With RPBE, we obtain for S-doped Ag Σ5 (210)[001] symmetric tilt grain boundary (fcc) (solute concentration at the boundary of 1 atom/0.75 nm²) (remark: only its sign in r2SCAN was checked against measurements) a ΔW_sep per solute atom (Rice-Wang), solute at the most stable site of either fracture surface, negative for embrittlement of -0.71 eV.